formula  space group  functional  remark  maximum zone-center phonon frequency (no LO-TO splitting) [cm⁻¹]
YGaSe2  R-3m, no. 166  WC  without LO-TO splitting  208